Calculated properties

BEEF-vdW predicts that AgTaCl6 (R-3, #148) has an energy of formation of -1.3 eV/atom.
r²SCAN predicts that Nb2MoPt (Fm-3m, #225) has an energy of formation of -0.2 eV/atom.
PET-OMAD-S (machine-learned potential) gives SrSnSe2 (R-3m, #166) an energy of formation of -1.2 eV/atom.
TPSS gives AlBr2I (P63/mmc) (remark: doubtful: it includes the strain energy of another functional's geometry) an energy of formation of -0.4 eV/atom.